Simulation summary

PBEsol ΔSCF on r²SCAN+rVV10 geometries predicts that a surface Ga atom (bonded to 4 O, and to 2 O of the adsorbate; 1.9 Å below the adsorbate-free surface's top heavy atom) beside the adsorbed product of the step OH* + HCOOH → O2CH* + H2O on hydroxylated β-Ga2O3(010) (5.8 terminal OH/nm², 5.8 bridging OH/nm²) (coverage 0.73 × 10¹⁴ cm⁻²) (remark: its lab check passed, but had no case like this; the product may have lower forms) has a Ga 2p3/2 relative binding energy (substrate line set to zero) of 0.17 eV.